Simulation summary

We ran WC on Ba$_2$La$_2$Ag$_2$SeS$_5$ in Cm (remark: doubtful: it includes the strain energy of another functional's geometry) and found that its energy of formation is -1.7 eV/atom.

We ran PBEsol on Mg$_2$Sc$_4$Pd$_3$Zn$_3$ intermetallic in Imm2 and found that its energy of formation is -0.6 eV/atom.